H-terminated Si0.5Ge0.5(100)-(2×1), one H per dimer atom, with added O at 13.1 nm⁻², recoil ejection of SiO from the surface, outward-normal kick to the whole SiO group incl. shared ligands, 3 Si-O and 1 O-Si bonds to the surface, Si 4.83 Å below the highest atom, 1.22 nm² cell, 0 K, single trajectory at 22.4 eV recoil; r2SCAN molecular dynamics; net spin moment inside the atomic spheres of the SiO at 64.47 fs 0.00 μ_B; net spin moment inside the atomic spheres of the SiO at 81.25 fs 0.23 μ_B; net spin moment inside the atomic spheres of the SiO at 103.75 fs 0.00 μ_B; net spin moment inside the atomic spheres of the SiO at 129.25 fs 0.00 μ_B; net spin moment inside the atomic spheres of the SiO at 159.11 fs 0.00 μ_B; net spin moment inside the atomic spheres of the SiO at 191.71 fs 0.00 μ_B